DFT results

1. Zr$_{2}$CoNiSb$_{2}$ (space group P$\bar{4}$m2, no. 115), at the lattice parameters of Zr$_{2}$CoNiBi$_{2}$: r²SCAN bulk modulus 105 GPa
2. Pb3HgSe4 (space group P1): GFN1-xTB (tight binding) (remark: doubtful) bulk modulus 86 GPa
3. Cr$_{3}$Mo$_{3}$Sn$_{2}$ (space group R$\bar{3}$, no. 148): SevenNet-l3i5 (machine-learned potential) bulk modulus 198 GPa
4. Al6Pt2CoRu (space group P3m1): r²SCAN bulk modulus 162 GPa
5. BeMnO$_{2}$ (space group I$\bar{4}$2d, no. 122), at the lattice parameters of BeCdO$_{2}$: r²SCAN bulk modulus 112 GPa
6. Zr$_{2}$Co$_{3}$NiSi$_{4}$ (space group C222, no. 21): SevenNet-l3i5 (machine-learned potential) bulk modulus 185 GPa
7. Ir2Ni2GeSi (space group P4mm): HSE06 bulk modulus 250 GPa
8. Mo$_{4}$CrW$_{5}$Co$_{2}$ (space group C2/m, no. 12): PET-OMat-S (machine-learned potential) bulk modulus 245 GPa